Within DFT-r2SCAN, N_O-H complex near the a-HfO$_{2}$/a-In$_{3}$GaZn$_{2}$O$_{8}$ interface (0.5 angstroms inside the In$_{3}$GaZn$_{2}$O$_{8}$ (amorphous) from interface 1) (remark: one site in one model; a metastable level in HSE06; the glass itself may hold the carrier; the passivant doesn't stay bonded at the defect; includes a wider rearrangement of the stack; the same calculation in HSE06 missed its lab check) is found to have a +6/+5 trap level above the valence band edge of amorphous In$_{3}$GaZn$_{2}$O$_{8}$ of 0.87 eV, a +3/+2 trap level above the valence band edge of amorphous In$_{3}$GaZn$_{2}$O$_{8}$ of 0.40 eV and a +2/+1 trap level above the valence band edge of amorphous In$_{3}$GaZn$_{2}$O$_{8}$ of 0.18 eV.